Calculated properties

With DFT (PBEsol), we obtain for ScMnFe3Co (space group R3m) a ΔE_mix vs. F4̄3m ScMnFe₄ and F4̄3m ScMnCo₄ of -4.976 meV per atom, a polycrystalline Poisson's ratio ν (Hill average) of 0.285, a longitudinal acoustic velocity (polycrystalline average) of 6.149 km s⁻¹, a vt (polycrystal) of 3.372 km s⁻¹ and a θD^el of 481.3 K.